Calculated properties

Task: estimate the r2SCAN result for NdNbO4 in C2/c (at 300 K).
Answer: frequency below which phonons contribute 50% of κ_L 69 1/cm and frequency below which phonons contribute 90% of κ_L 296 1/cm

Q: What does r2SCAN+SOC give for electrons in famatinite Cu3SbS4 in I-42m (remark: The undoped crystal's own electrons and holes change the coefficient by 10 μV/K or more up to 10²⁰ per cm³ at 300 K, up to 10²¹ at 600 K and up to 10²¹ at 900 K, and the second set's often at heavier doping and lower temperature too. Those values, of which some even have their sign reversed, hang on the overlap, and on giving electrons and holes the same relaxation time. r2SCAN can close a real gap. HSE06 gives these bands a gap of 0.43 eV)?
A: The Seebeck coefficient (1e+18 cm⁻³ doping, 900 K) is 48 uV/K, the Seebeck coefficient (1e+19 cm⁻³ doping, 900 K) is 47 uV/K, the Seebeck coefficient (1e+20 cm⁻³ doping, 900 K) is 37 uV/K and the Seebeck coefficient (1e+21 cm⁻³ doping, 900 K) is -42 uV/K.

Q: What does r2SCAN+U give for orthorhombic Sr₃LaMnCrO₈ in Amm2 (at T = 600 K)?
A: The median free path of the heat carriers is 20 nm, the median heat-carrier speed is 3.5 km s⁻¹ and the thermal-conductivity-weighted median phonon lifetime is 5.4 ps.

Task: estimate the r2SCAN result for tetragonal manganese gallium sulfide MnGa₂S₄ in P4̄2m.
Answer: one-dimensional rms displacement of Mn atoms at 298 K 0.109 angstrom, one-dimensional rms displacement of Ga atoms at 298 K 0.099 angstrom and one-dimensional rms displacement of S atoms at 298 K 0.102 angstrom